1. IrRu (#221): vdW-DF2 magnetic moment 0.8 μB/atom
2. AgSbF4 (#123): PBEsol+D4 calculated E_gap 1.7 eV